[BLYP] barium aluminum tantalate (Fm-3m): mh* (harmonic average over directions) = 1.182 m₀
[LDA] HfSeHBr (R3m): mh* (harmonic average over directions) = 0.671 m₀, G_Hill = 33.29 GPa, modulus of elasticity (Hill average) = 82.43 GPa, elastic constant C11 = 179.8 GPa, elastic constant C12 = 47.54 GPa
[r²SCAN] ordered Ba0.5Ca0.5Mg2P2 (Cmme) (remark: doubtful): mh* (harmonic average over directions) = 0.513 m₀
[r2SCAN+D3(BJ)] ordered MoSSe0.5Te0.5 (P3m1), under biaxial strain of -2% in the (0001) plane: mh* (harmonic average over directions) = 1.231 m₀, E_strained − E_unstrained = 12.76 meV/atom, ⟨σ∥⟩ (tension positive) = -5.090 GPa